Formula; Functional; Remark; Forward activation barrier from the adsorbed reactant [eV]
the reaction Ru(C2H5)* → Ru* + C2H5* on Ru(10-15); r2SCAN+rVV10//rev-vdW-DF2; the same calculation in rev-vdW-DF2 missed its lab check; 0.58